Relaxed structures from a DFT study of a neutral Zn atom on Ga's site in clean GaAs(110), strained by +3.0% in its plane

They can include metastable forms and reference structures, such as a clean host or a free molecule. Learned potentials proposed many of the starting structures, and made any amorphous part.

A slab (As54Ga53H12Zn, net moment 1 μB), relaxed in r2SCAN+rVV10 with the first 24 atoms held:
120
Lattice="12.34 0 0 0 11.6343 0 0 0 30" pbc="T T F"
H 0 0.541 6.032
H 4.113 0.541 6.032
H 8.227 0.541 6.032
H 2.057 3.846 6
H 6.17 3.846 6
H 10.283 3.846 6
H 0 6.358 6.032
H 4.113 6.358 6.032
H 8.227 6.358 6.032
H 2.057 9.663 6
H 6.17 9.663 6
H 10.283 9.663 6
As 0 1.454 7.26
As 4.113 1.454 7.26
As 8.227 1.454 7.26
Ga 2.057 2.909 7.26
Ga 6.17 2.909 7.26
Ga 10.283 2.909 7.26
As 0 7.271 7.26
As 4.113 7.271 7.26
As 8.227 7.271 7.26
Ga 2.057 8.726 7.26
Ga 6.17 8.726 7.26
Ga 10.283 8.726 7.26
Ga 0 5.724 9.188
Ga 4.113 5.724 9.188
Ga 8.226 5.725 9.188
Ga 0 11.542 9.188
Ga 4.113 11.542 9.189
Ga 8.227 11.541 9.188
As 2.057 4.301 9.256
As 6.17 4.302 9.255
As 10.283 4.302 9.255
As 2.057 10.119 9.255
As 6.17 10.119 9.256
As 10.283 10.119 9.256
As 0 1.389 11.169
As 4.113 1.389 11.171
As 8.226 1.389 11.168
Ga 2.057 2.813 11.208
Ga 6.17 2.813 11.206
Ga 10.283 2.813 11.205
As 0 7.206 11.168
As 4.113 7.206 11.169
As 8.226 7.206 11.169
Ga 2.057 8.63 11.205
Ga 6.169 8.63 11.207
Ga 10.284 8.629 11.206
Ga 0.001 5.724 13.145
Ga 4.113 5.724 13.146
Ga 8.226 5.724 13.147
Ga 0 11.542 13.147
Ga 8.226 11.54 13.143
As 2.057 4.298 13.168
As 6.17 4.299 13.165
As 10.283 4.3 13.164
As 2.057 10.117 13.164
As 6.169 10.116 13.167
As 10.284 10.116 13.165
Ga 4.113 11.543 13.15
As 0 1.388 15.122
As 4.114 1.387 15.127
As 8.225 1.389 15.117
Ga 2.058 2.814 15.134
Ga 6.168 2.815 15.129
Ga 10.283 2.812 15.125
As 0.001 7.206 15.119
As 4.112 7.206 15.12
As 8.226 7.207 15.121
Ga 2.058 8.633 15.127
Ga 6.169 8.631 15.132
Ga 10.284 8.629 15.128
As 2.059 4.303 17.096
As 6.168 4.303 17.089
As 10.281 4.307 17.082
Ga 0.002 5.727 17.096
Ga 4.115 5.732 17.101
Ga 8.22 5.731 17.101
As 2.059 10.123 17.088
As 6.168 10.119 17.096
As 10.284 10.118 17.09
Ga 0.001 11.546 17.102
Ga 8.226 11.542 17.092
Ga 4.115 11.553 17.116
Ga 10.289 2.816 19.035
Ga 2.053 8.634 19.043
Ga 10.281 8.627 19.047
As 0.004 1.383 19.078
As 4.118 1.385 19.096
As 8.221 1.403 19.052
Ga 2.065 2.82 19.061
Ga 6.161 2.843 19.069
As 0.002 7.195 19.07
As 4.111 7.198 19.079
As 8.223 7.196 19.083
Ga 6.165 8.639 19.063
As 10.294 4.347 21.002
As 2.054 10.14 21.017
As 10.284 10.142 21.027
As 6.156 10.165 21.043
As 2.069 4.315 21.051
As 6.18 4.307 21.052
Ga 4.137 5.738 21.102
Ga 8.205 5.742 21.109
Ga 0.025 5.751 21.096
Ga 0.001 11.56 21.096
Ga 4.088 11.596 21.148
Ga 8.231 11.556 21.054
Ga 10.406 2.451 22.505
Ga 2.058 8.238 22.523
Ga 6.171 8.241 22.527
Ga 10.282 8.227 22.525
Ga 2.056 2.398 22.559
Zn 5.892 2.471 22.592
As 8.2 1.517 22.917
As 0.011 1.226 23.211
As 0.003 7.069 23.185
As 4.115 7.075 23.184
As 8.226 7.071 23.192
As 4.011 1.176 23.275

A slab (As54Ga53H12Zn, net moment 1 μB), relaxed in r2SCAN+rVV10 with the first 24 atoms held:
120
Lattice="12.34 0 0 0 11.6343 0 0 0 30" pbc="T T F"
H 0 0.541 6.032
H 4.113 0.541 6.032
H 8.227 0.541 6.032
H 2.057 3.846 6
H 6.17 3.846 6
H 10.283 3.846 6
H 0 6.358 6.032
H 4.113 6.358 6.032
H 8.227 6.358 6.032
H 2.057 9.663 6
H 6.17 9.663 6
H 10.283 9.663 6
As 0 1.454 7.26
As 4.113 1.454 7.26
As 8.227 1.454 7.26
Ga 2.057 2.909 7.26
Ga 6.17 2.909 7.26
Ga 10.283 2.909 7.26
As 0 7.271 7.26
As 4.113 7.271 7.26
As 8.227 7.271 7.26
Ga 2.057 8.726 7.26
Ga 6.17 8.726 7.26
Ga 10.283 8.726 7.26
Ga 0 5.725 9.189
Ga 4.113 5.725 9.189
Ga 8.227 5.725 9.189
Ga 0 11.543 9.189
Ga 4.113 11.542 9.19
Ga 8.227 11.543 9.189
As 2.057 4.303 9.254
As 6.17 4.303 9.254
As 10.283 4.303 9.254
As 2.057 10.12 9.255
As 6.17 10.12 9.255
As 10.283 10.12 9.255
As 0 1.39 11.168
As 4.113 1.39 11.171
As 8.227 1.39 11.168
Ga 2.057 2.814 11.206
Ga 6.17 2.814 11.206
Ga 10.283 2.815 11.206
As 0 7.208 11.168
As 4.113 7.208 11.168
As 8.227 7.208 11.168
Ga 2.057 8.632 11.208
Ga 6.17 8.632 11.208
Ga 10.283 8.632 11.208
Ga 0 5.728 13.148
Ga 4.113 5.728 13.148
Ga 8.227 5.728 13.148
Ga 0 11.545 13.149
Ga 8.226 11.545 13.149
As 2.057 4.303 13.162
As 6.17 4.303 13.162
As 10.283 4.302 13.163
As 2.056 10.119 13.166
As 6.17 10.119 13.166
As 10.283 10.12 13.163
Ga 4.113 11.543 13.153
As 0 1.392 15.119
As 4.113 1.393 15.123
As 8.226 1.392 15.119
Ga 2.058 2.816 15.129
Ga 6.169 2.816 15.129
Ga 10.283 2.816 15.128
As 0 7.213 15.117
As 4.113 7.213 15.117
As 8.227 7.213 15.117
Ga 2.057 8.639 15.138
Ga 6.17 8.639 15.138
Ga 10.283 8.637 15.132
As 2.055 4.315 17.078
As 6.171 4.315 17.078
As 10.283 4.305 17.084
Ga 4.113 5.74 17.104
Ga 8.23 5.735 17.1
Ga 12.337 5.735 17.1
As 2.06 10.13 17.094
As 6.166 10.13 17.094
As 10.283 10.128 17.088
Ga 0.003 11.554 17.108
Ga 4.113 11.57 17.134
Ga 8.223 11.554 17.108
Ga 2.071 2.816 19.036
Ga 6.155 2.816 19.036
Ga 10.283 2.815 19.046
As 0.004 1.386 19.079
As 4.113 1.397 19.1
As 8.223 1.386 19.079
As 0.002 7.207 19.066
As 4.113 7.218 19.067
As 8.225 7.207 19.066
Ga 10.283 8.64 19.051
Ga 2.052 8.659 19.077
Ga 6.175 8.659 19.077
As 2.056 4.338 21
As 6.17 4.338 21
As 10.283 4.335 21.016
As 2.083 10.181 21.026
As 6.143 10.181 21.026
As 10.283 10.155 21.02
Ga 0 5.755 21.095
Ga 4.113 5.758 21.092
Ga 8.227 5.755 21.095
Ga 0.016 11.544 21.103
Ga 8.211 11.544 21.103
Zn 4.113 11.608 21.179
Ga 2.059 2.449 22.546
Ga 6.168 2.449 22.546
Ga 10.283 2.419 22.516
Ga 10.283 8.239 22.516
Ga 2.04 8.26 22.494
Ga 6.186 8.26 22.494
As -0.001 1.267 23.173
As 8.227 1.267 23.173
As 4.113 1.367 23.218
As 4.113 7.106 23.151
As 8.228 7.079 23.177
As 12.338 7.079 23.177

A slab (As54Ga53H12Zn, net moment 0.9 μB), relaxed in r2SCAN+rVV10 with the first 24 atoms held:
120
Lattice="12.34 0 0 0 11.6343 0 0 0 30" pbc="T T F"
H 0 0.541 6.032
H 4.113 0.541 6.032
H 8.227 0.541 6.032
H 2.057 3.846 6
H 6.17 3.846 6
H 10.283 3.846 6
H 0 6.358 6.032
H 4.113 6.358 6.032
H 8.227 6.358 6.032
H 2.057 9.663 6
H 6.17 9.663 6
H 10.283 9.663 6
As 0 1.454 7.26
As 4.113 1.454 7.26
As 8.227 1.454 7.26
Ga 2.057 2.909 7.26
Ga 6.17 2.909 7.26
Ga 10.283 2.909 7.26
As 0 7.271 7.26
As 4.113 7.271 7.26
As 8.227 7.271 7.26
Ga 2.057 8.726 7.26
Ga 6.17 8.726 7.26
Ga 10.283 8.726 7.26
Ga 0 5.726 9.19
Ga 4.113 5.726 9.19
Ga 8.227 5.726 9.19
Ga 0 11.543 9.19
Ga 4.113 11.543 9.19
Ga 8.227 11.543 9.19
As 2.057 4.303 9.255
As 6.17 4.303 9.254
As 10.283 4.303 9.255
As 2.057 10.12 9.254
As 6.17 10.12 9.255
As 10.283 10.12 9.254
As 0 1.392 11.167
As 4.114 1.391 11.168
As 8.226 1.391 11.168
Ga 2.058 2.815 11.208
Ga 6.17 2.815 11.208
Ga 10.282 2.815 11.208
As 0 7.208 11.168
As 4.113 7.209 11.168
As 8.227 7.209 11.168
Ga 2.056 8.633 11.208
Ga 6.17 8.633 11.209
Ga 10.284 8.633 11.208
Ga 0 5.723 13.146
Ga 0 11.547 13.149
As 2.058 4.302 13.164
As 6.17 4.302 13.161
As 10.281 4.302 13.164
Ga 4.116 5.728 13.151
Ga 8.224 5.728 13.151
As 2.056 10.122 13.162
As 6.17 10.123 13.163
As 10.283 10.122 13.162
Ga 4.114 11.55 13.155
Ga 8.226 11.55 13.156
As 0 1.397 15.117
As 4.118 1.397 15.124
As 8.221 1.397 15.124
Ga 2.062 2.818 15.136
Ga 10.278 2.818 15.135
As 0 7.203 15.114
As 4.112 7.216 15.117
As 8.228 7.216 15.117
Ga 2.052 8.631 15.126
Ga 6.17 8.64 15.135
Ga 10.287 8.631 15.125
Ga 6.17 2.842 15.155
As 2.065 4.313 17.089
As 6.17 4.307 17.111
As 10.275 4.313 17.089
Ga 0 5.725 17.101
Ga 4.138 5.728 17.099
Ga 8.201 5.728 17.099
As 2.052 10.124 17.075
As 6.17 10.141 17.082
As 10.287 10.124 17.075
Ga 0 11.554 17.102
Ga 4.1 11.562 17.122
Ga 8.239 11.562 17.122
Ga 2.075 2.804 19.044
Ga 10.264 2.804 19.044
Ga 2.058 8.644 19.042
Ga 10.281 8.644 19.042
Ga 6.17 8.652 19.043
As 0 1.403 19.063
As 4.125 1.408 19.06
As 8.214 1.408 19.06
Zn 6.169 2.819 19.067
As 0 7.21 19.064
As 4.114 7.213 19.069
As 8.225 7.213 19.069
As 2.065 4.356 21.006
As 6.17 4.379 20.99
As 10.275 4.356 21.006
As 2.052 10.162 21.012
As 6.17 10.184 21.005
As 10.287 10.163 21.012
Ga 0 5.761 21.095
Ga 4.13 5.775 21.12
Ga 8.209 5.775 21.119
Ga 0 11.584 21.085
Ga 4.099 11.599 21.068
Ga 8.24 11.599 21.068
Ga 2.056 2.448 22.508
Ga 10.284 2.448 22.508
Ga 6.169 2.491 22.481
Ga 2.052 8.266 22.526
Ga 6.17 8.285 22.52
Ga 10.287 8.266 22.526
As 4.121 1.3 23.145
As 8.217 1.3 23.145
As 0 1.283 23.165
As -0.001 7.094 23.175
As 4.111 7.127 23.188
As 8.228 7.127 23.188

A slab (As54Ga53H12Zn, net moment 0.8 μB), relaxed in r2SCAN+rVV10 with the first 24 atoms held:
120
Lattice="12.34 0 0 0 11.6343 0 0 0 30" pbc="T T F"
H 0 0.541 6.032
H 4.113 0.541 6.032
H 8.227 0.541 6.032
H 2.057 3.846 6
H 6.17 3.846 6
H 10.283 3.846 6
H 0 6.358 6.032
H 4.113 6.358 6.032
H 8.227 6.358 6.032
H 2.057 9.663 6
H 6.17 9.663 6
H 10.283 9.663 6
As 0 1.454 7.26
As 4.113 1.454 7.26
As 8.227 1.454 7.26
Ga 2.057 2.909 7.26
Ga 6.17 2.909 7.26
Ga 10.283 2.909 7.26
As 0 7.271 7.26
As 4.113 7.271 7.26
As 8.227 7.271 7.26
Ga 2.057 8.726 7.26
Ga 6.17 8.726 7.26
Ga 10.283 8.726 7.26
Ga -0.001 5.727 9.191
Ga 4.113 5.727 9.192
Ga 8.227 5.727 9.191
Ga 0.001 11.543 9.19
Ga 4.113 11.543 9.19
Ga 8.225 11.543 9.19
As 2.056 4.304 9.254
As 6.17 4.304 9.254
As 10.283 4.303 9.255
As 2.057 10.12 9.254
As 6.17 10.12 9.254
As 10.283 10.121 9.254
As 0.002 1.39 11.168
As 4.113 1.392 11.163
As 8.225 1.39 11.168
Ga 2.059 2.816 11.209
Ga 6.168 2.816 11.209
Ga 10.283 2.81 11.205
As -0.001 7.212 11.166
As 4.113 7.212 11.168
As 8.227 7.212 11.166
Ga 2.057 8.637 11.214
Ga 6.169 8.637 11.214
Ga 10.283 8.636 11.208
Ga 8.231 5.725 13.143
Ga 12.335 5.725 13.143
As 2.054 4.311 13.159
As 6.172 4.311 13.159
As 10.283 4.295 13.159
Ga 4.113 5.734 13.152
As 2.061 10.124 13.169
As 6.165 10.124 13.168
As 10.283 10.123 13.163
Ga 0.005 11.546 13.153
Ga 8.221 11.546 13.153
Ga 4.113 11.57 13.168
As 0.007 1.396 15.121
As 4.113 1.396 15.133
As 8.218 1.396 15.121
Ga 2.08 2.812 15.121
Ga 6.146 2.812 15.12
Ga 10.283 2.808 15.128
As 4.113 7.226 15.114
As 8.23 7.206 15.108
As 12.335 7.206 15.108
Ga 2.042 8.644 15.149
Ga 6.184 8.644 15.149
Ga 10.283 8.634 15.13
As 2.058 4.316 17.078
As 6.167 4.316 17.078
As 10.283 4.314 17.079
Ga 0.001 5.738 17.096
Ga 4.113 5.745 17.093
Ga 8.224 5.738 17.096
As 2.069 10.144 17.073
As 6.156 10.144 17.072
As 10.283 10.138 17.078
Ga 0.017 11.53 17.096
Zn 4.112 11.543 17.104
Ga 8.208 11.53 17.096
As 4.113 1.407 19.035
Ga 10.282 2.827 19.04
Ga 2.045 8.663 19.017
Ga 6.18 8.663 19.017
Ga 10.282 8.653 19.036
As 0.009 1.407 19.052
As 8.216 1.407 19.052
Ga 2.084 2.835 19.053
Ga 6.141 2.835 19.053
As 4.112 7.231 19.058
As 8.229 7.215 19.068
As 12.336 7.215 19.068
As 2.053 4.369 21.019
As 6.172 4.369 21.019
As 10.282 4.353 21.017
As 2.063 10.19 20.994
As 6.162 10.19 20.994
As 10.282 10.185 21.004
Ga 4.112 0.002 21.076
Ga 4.112 5.787 21.091
Ga 8.23 5.779 21.101
Ga 12.335 5.779 21.101
Ga 0.004 11.602 21.081
Ga 8.221 11.602 21.081
Ga 10.282 2.447 22.521
Ga 2.058 2.461 22.524
Ga 6.166 2.461 22.524
Ga 2.054 8.289 22.503
Ga 6.17 8.289 22.503
Ga 10.282 8.285 22.513
As 0.002 1.288 23.171
As 4.112 1.297 23.188
As 8.223 1.288 23.171
As -0.001 7.126 23.171
As 4.112 7.13 23.164
As 8.226 7.126 23.171

A slab (As54Ga53H12Zn, net moment 0.6 μB), relaxed in r2SCAN+rVV10 with the first 24 atoms held:
120
Lattice="12.34 0 0 0 11.6343 0 0 0 30" pbc="T T F"
H 0 0.541 6.032
H 4.113 0.541 6.032
H 8.227 0.541 6.032
H 2.057 3.846 6
H 6.17 3.846 6
H 10.283 3.846 6
H 0 6.358 6.032
H 4.113 6.358 6.032
H 8.227 6.358 6.032
H 2.057 9.663 6
H 6.17 9.663 6
H 10.283 9.663 6
As 0 1.454 7.26
As 4.113 1.454 7.26
As 8.227 1.454 7.26
Ga 2.057 2.909 7.26
Ga 6.17 2.909 7.26
Ga 10.283 2.909 7.26
As 0 7.271 7.26
As 4.113 7.271 7.26
As 8.227 7.271 7.26
Ga 2.057 8.726 7.26
Ga 6.17 8.726 7.26
Ga 10.283 8.726 7.26
Ga 4.113 5.73 9.194
Ga 8.23 5.723 9.187
Ga 12.336 5.723 9.187
Ga 0.006 11.542 9.192
Ga 8.22 11.542 9.192
Ga 4.113 11.564 9.208
As 2.053 4.309 9.251
As 6.173 4.309 9.25
As 10.283 4.298 9.254
As 2.061 10.12 9.255
As 6.165 10.12 9.255
As 10.283 10.122 9.253
As 0.007 1.392 11.169
As 4.112 1.392 11.179
As 8.217 1.392 11.169
Ga 2.08 2.807 11.197
Ga 6.144 2.808 11.196
Ga 10.282 2.803 11.204
As 4.112 7.223 11.163
As 8.229 7.205 11.159
As 12.335 7.205 11.159
Ga 2.042 8.642 11.225
Ga 6.181 8.642 11.225
Ga 10.282 8.632 11.206
Ga 0 5.728 13.141
Ga 4.111 5.737 13.139
Ga 8.222 5.728 13.141
As 2.069 10.138 13.15
As 6.154 10.138 13.149
Ga 0.017 11.521 13.141
Zn 4.111 11.542 13.145
Ga 8.206 11.521 13.141
As 2.057 4.307 13.155
As 6.165 4.307 13.155
As 10.281 4.305 13.155
As 10.281 10.131 13.154
As 0.007 1.408 15.098
As 4.11 1.409 15.083
As 8.214 1.408 15.098
Ga 2.081 2.825 15.133
Ga 6.139 2.825 15.133
Ga 10.28 2.817 15.119
As 4.111 7.236 15.103
As 8.226 7.219 15.11
As 12.334 7.219 15.111
Ga 10.28 8.645 15.114
Ga 2.042 8.656 15.095
Ga 6.178 8.657 15.094
As 2.05 4.342 17.078
As 6.17 4.341 17.078
As 10.28 4.326 17.075
Ga 4.11 5.763 17.085
Ga 8.226 5.756 17.095
Ga 12.333 5.755 17.095
As 2.059 10.154 17.063
As 6.161 10.154 17.062
As 10.28 10.151 17.071
Ga 0.001 11.574 17.081
Ga 4.109 11.601 17.071
Ga 8.218 11.575 17.081
Ga 10.279 2.85 19.038
Ga 2.055 2.856 19.038
Ga 6.163 2.856 19.038
Ga 2.053 8.677 19.029
Ga 6.165 8.677 19.028
Ga 10.279 8.676 19.036
As 4.109 1.418 19.067
As 8.221 1.418 19.059
As 12.338 1.418 19.059
As 4.109 7.241 19.059
As 8.224 7.241 19.062
As 12.335 7.241 19.062
As 2.052 4.375 21.015
As 6.166 4.375 21.015
As 10.279 4.374 21.013
As 2.052 10.191 21.011
As 6.165 10.191 21.011
As 10.279 10.194 21.015
Ga 4.109 5.796 21.088
Ga 8.222 5.796 21.09
Ga 12.335 5.796 21.09
Ga 4.109 11.612 21.096
Ga 8.221 11.613 21.089
Ga 12.336 11.613 21.089
Ga 2.052 2.469 22.519
Ga 6.165 2.468 22.52
Ga 10.278 2.468 22.517
Ga 2.05 8.285 22.515
Ga 6.167 8.285 22.515
Ga 10.279 8.286 22.517
As 4.108 1.305 23.181
As 8.222 1.303 23.176
As 12.335 1.303 23.176
As 4.109 7.122 23.174
As 8.222 7.121 23.177
As 12.335 7.121 23.177
